PBE+D3(BJ) run on TiPtSe2Te2 (space group P3m1), +1.5% biaxial strain in the (0001) plane finished: atomic volume = 23.3 Å³/atom
r²SCAN run on CaCo2SnO6 (space group R32, #155) finished: computed band gap = 0.73 eV
GGA-PBEsol run on HfTaNb2N4 (space group P3m1, #156), ordered P3m1 structure with 10% unlike-atom pairs (remark: doubtful: it includes the strain energy of another functional's geometry) finished: ΔH_f = -1.68 eV/atom
MACE-MPA-0 (machine-learned potential) run on ScGa2AlO6 (space group Cm, #8) finished: ΔH_f = -2.64 eV/atom